Computed values

At the r2SCAN meta-GGA level, Cu5Pt6Ge [Cmmm, No. 65] shows a unscreened plasma energy of free electrons of 5.97 eV, a least unscreened plasma energy over polarisations of 5.37 eV, a plasmonic quality −ε1/ε2 at 633 nm of 0.20, a sunlight absorbed by an opaque piece of 35 %, a daylight through a 10 nm film of 24 % and a width of hyperbolic range of 0.00 eV.